{"formula": "aqueous SiF-O at a corner of the prism Si6O9, on the edge between its two triangles, whose other corners bear H", "case": "bond at the dash intact, prior to any attack", "xc": "B3LYP-D4/C-PCM", "internuclear distance of the scissile Si–O bond to the leaving group [Å]": 1.616}
{"formula": "fourth intermediate in the aqueous cleavage of the Si-O bond of SiF3-OHf(OH)3 (a cluster model of a silicate of Hf) by water", "case": "3 further explicit waters, in pure water, associative path; at this point: adduct", "xc": "B3LYP-D4/C-PCM", "internuclear distance of the scissile Si–O bond to the leaving group [Å]": 1.863}
{"formula": "intermediate formed during F⁻-induced Si–O scission of the SiO2 model cluster Si(OH)2F-OSiH3 in water", "case": "1 further explicit water, etchant at 1 mol/L, associative path; at this point: adduct", "xc": "B3LYP-D4/C-PCM", "internuclear distance of the scissile Si–O bond to the leaving group [Å]": 1.684}
{"formula": "third transition state in the aqueous cleavage of the Si-O bond of Si(OH)F2-OSi(OH)3 (a cluster model of SiO2) by two HF", "case": "3 further explicit waters, etchant at 1 mol/L, its parts already together, associative path; at this point: Si-F forms and H transfer", "xc": "B3LYP-D4/C-PCM", "internuclear distance of the scissile Si–O bond to the leaving group [Å]": 1.666, "imaginary frequency (absolute value) [cm-1]": 106, "forming Si–F bond distance [Å]": 2.528, "angle of the bond being formed to the leaving-group bond [degrees]": 81}
{"formula": "second transition state in the aqueous cleavage of the Si-O bond of SiF3-OSiH3 (a cluster model of SiO2) by H2O2 (keeping its O-O bond)", "case": "3 further explicit waters, etchant at 1 mol/L, associative path; at this point: H transfer", "xc": "B3LYP-D4/C-PCM", "internuclear distance of the scissile Si–O bond to the leaving group [Å]": 1.639, "imaginary frequency (absolute value) [cm-1]": 502}
{"formula": "gas-phase formation of SiBr3OCH(CH3)2 and HBr from SiBr4 and CH3CH(CH3)OH by protonolysis", "xc": "ωB97X-D3(BJ)", "newly formed Si–O bond distance in product 1 [Å]": 1.61, "MBO(Si–O) for the new bond in the first product": 1.32, "first product's Hirshfeld charge on silicon [e]": 0.34, "r_H–Br (new bond in product 2) [Å]": 1.42, "Mayer bond order (MBO) of the newly formed H–Br bond in the second product": 0.99}
{"formula": "the second transition state in the aqueous cleavage of the Si-O bond of Si(CH2NH2)(OH)2-OSiH3 (a cluster model of a low-k film or a silane's monolayer) by H3PO4", "case": "3 further explicit waters, etchant at 1 mol/L, associative path; at this point: Si-O breaks and H transfer", "xc": "B3LYP-D4/C-PCM", "internuclear distance of the scissile Si–O bond to the leaving group [Å]": 1.943, "imaginary frequency (absolute value) [cm-1]": 380}
{"formula": "TS2 for Si–O cleavage in Si(OH)2F-OSi(OH)3 (SiO2 cluster model) by F⁻ in water", "case": "2 further explicit waters, etchant at 1 mol/L, associative path; at this point: Si-O breaks", "xc": "B3LYP-D4/C-PCM", "internuclear distance of the scissile Si–O bond to the leaving group [Å]": 2.510, "imaginary frequency (absolute value) [cm-1]": 129}
{"formula": "the first transition state in the aqueous cleavage of the Si-O bond of Si(OH)2F-OSiH3 (a cluster model of SiO2) by water", "case": "6 further explicit waters, in pure water, associative path; at this point: Si-O forms", "xc": "B3LYP-D4/C-PCM", "internuclear distance of the scissile Si–O bond to the leaving group [Å]": 1.629, "imaginary frequency (absolute value) [cm-1]": 126, "forming Si–O bond distance [Å]": 2.220, "angle of the bond being formed to the leaving-group bond [degrees]": 83}
{"formula": "the second transition state in the aqueous cleavage of the Si-O bond of Si(OH)F2-OH by H3PO4 with H3O⁺", "case": "3 further explicit waters, etchant at 1 mol/L, its parts already together, associative path; at this point: H transfer", "xc": "B3LYP-D4/C-PCM", "internuclear distance of the scissile Si–O bond to the leaving group [Å]": 1.782, "imaginary frequency (absolute value) [cm-1]": 468}
{"formula": "first transition state in the aqueous cleavage of the Si-O bond of Si(OH)3-OB(OH)3⁻ (a cluster model of borosilicate glass) by HF with HCl", "case": "3 further explicit waters, etchant at 1 mol/L, its parts already together, associative path; at this point: Si-F forms", "xc": "B3LYP-D4/C-PCM", "internuclear distance of the scissile Si–O bond to the leaving group [Å]": 1.632, "imaginary frequency (absolute value) [cm-1]": 174, "forming Si–F bond distance [Å]": 2.113, "angle of the bond being formed to the leaving-group bond [degrees]": 87}
{"formula": "first transition state in the aqueous cleavage of the Si-O bond of Si(OH)3-OB(OH)2 (a cluster model of borosilicate glass) by HO2⁻ (keeping its O-O bond)", "case": "3 further explicit waters, etchant at 1 mol/L, associative path; at this point: Si-O forms", "xc": "B3LYP-D4/C-PCM", "internuclear distance of the scissile Si–O bond to the leaving group [Å]": 1.688, "imaginary frequency (absolute value) [cm-1]": 148, "forming Si–O bond distance [Å]": 2.298, "angle of the bond being formed to the leaving-group bond [degrees]": 178}
{"formula": "INT2 for Si–O cleavage by H3PO4 in the SiO2 cluster model Si(OH)2F-OSi(OH)3 in aqueous solution", "case": "1 further explicit water, etchant at 1 mol/L, associative path; at this point: adduct", "xc": "B3LYP-D4/C-PCM", "internuclear distance of the scissile Si–O bond to the leaving group [Å]": 1.953}
{"formula": "second reaction intermediate of Si-O bond breaking in the wet etching of SiO2 by aqueous H2F3⁻ (cluster model Si(OH)F2-OSi(OH)3)", "case": "3 further explicit waters, etchant at 1 mol/L, associative path; at this point: adduct", "xc": "B3LYP-D4/C-PCM", "internuclear distance of the scissile Si–O bond to the leaving group [Å]": 1.614}
{"formula": "third transition state in the aqueous cleavage of the Si-O bond of Si(OH)3-OB(OH)3⁻ (a cluster model of borosilicate glass) by F⁻ with NH4⁺", "case": "3 further explicit waters, etchant at 1 mol/L, its parts already together, associative path; at this point: Si-O breaks", "xc": "B3LYP-D4/C-PCM", "internuclear distance of the scissile Si–O bond to the leaving group [Å]": 2.254, "imaginary frequency (absolute value) [cm-1]": 139}
{"formula": "the second intermediate in the aqueous cleavage of the Si-O bond of Si(OSiH3)2(OH)-OH (a cluster model of SiO2) by HO2⁻ (keeping its O-O bond)", "case": "3 further explicit waters, etchant at 1 mol/L, associative path; at this point: adduct", "xc": "B3LYP-D4/C-PCM", "internuclear distance of the scissile Si–O bond to the leaving group [Å]": 2.023}
{"formula": "third transition state in the aqueous cleavage of the Si-O bond of Si(OH)3-OSi(CH3)3 (a cluster model of a silylated oxide or low-k film) by HF", "case": "3 further explicit waters, etchant at 1 mol/L, associative path; at this point: Si-O breaks", "xc": "B3LYP-D4/C-PCM", "internuclear distance of the scissile Si–O bond to the leaving group [Å]": 2.200, "imaginary frequency (absolute value) [cm-1]": 118}
{"formula": "third transition state in the aqueous cleavage of the Si-O bond of Si(CH2OH)(OH)2-OSiH3 (a cluster model of a low-k film or a silane's monolayer) by HF with H3O⁺", "case": "3 further explicit waters, etchant at 1 mol/L, its parts already together, associative path; at this point: Si-O breaks", "xc": "B3LYP-D4/C-PCM", "internuclear distance of the scissile Si–O bond to the leaving group [Å]": 2.423, "imaginary frequency (absolute value) [cm-1]": 39}
{"formula": "encounter complex for gas-phase conversion of SiH3OCH3 and BH3 into SiH4 and BH2OCH3 by ligand exchange", "case": "multiplicity: singlet", "xc": "ωB97X-D3(BJ)", "silicon–oxygen distance for the bond that the reaction cleaves [Å]": 1.70, "Si–O Mayer BO (bond cleaved in the reaction)": 0.89, "boron–hydrogen distance for the bond that the reaction cleaves [Å]": 1.22, "B–H Mayer BO (bond cleaved in the reaction)": 0.91, "Si–H distance (bond formed in the reaction) [Å]": 2.54, "Mayer bond order of the Si–H bond formed in the reaction": 0.06}
{"formula": "intermediate in the aqueous cleavage of the Si-O bond of Si(SiH3)3-OH (a cluster model of silicon) by acid hydrolysis with H3O⁺", "case": "3 further explicit waters, etchant at 1 mol/L, associative path; at this point: adduct", "xc": "B3LYP-D4/C-PCM", "internuclear distance of the scissile Si–O bond to the leaving group [Å]": 2.181}
{"formula": "first intermediate in the aqueous cleavage of the Si-O bond of Si(NH2)2(OH)-OSiH3 (a cluster model of silicon oxynitride) by F⁻ with NH4⁺", "case": "3 further explicit waters, etchant at 1 mol/L, its parts already together, associative path; at this point: adduct", "xc": "B3LYP-D4/C-PCM", "internuclear distance of the scissile Si–O bond to the leaving group [Å]": 1.741}
{"formula": "the gas-phase protolysis SiBr2(OH)2 + H2O → SiBr(OH)3 + HBr", "xc": "ωB97X-D3(BJ)", "newly formed Si–O bond distance in product 1 [Å]": 1.62, "MBO(Si–O) for the new bond in the first product": 1.30, "first product's Hirshfeld charge on silicon [e]": 0.51, "r_H–Br (new bond in product 2) [Å]": 1.42, "Mayer bond order (MBO) of the newly formed H–Br bond in the second product": 0.99}
{"formula": "TS3 (aq.) of Si-O bond hydrolysis in cluster Si(OSiH3)(OH)2-OSiH3 modelling SiO2 by neutral water", "case": "6 further explicit waters, in pure water, associative path; at this point: Si-O breaks", "xc": "B3LYP-D4/C-PCM", "internuclear distance of the scissile Si–O bond to the leaving group [Å]": 2.212, "imaginary frequency (absolute value) [cm-1]": 122}
{"formula": "the first transition state in the aqueous cleavage of the Si-O bond of Si(C2H5)(CH3)2-OSiH3 (a cluster model of a silylated oxide or low-k film) by HF2⁻", "case": "3 further explicit waters, etchant at 1 mol/L, associative path; at this point: Si-F forms", "xc": "B3LYP-D4/C-PCM", "internuclear distance of the scissile Si–O bond to the leaving group [Å]": 1.816, "imaginary frequency (absolute value) [cm-1]": 103, "forming Si–F bond distance [Å]": 2.209, "angle of the bond being formed to the leaving-group bond [degrees]": 179}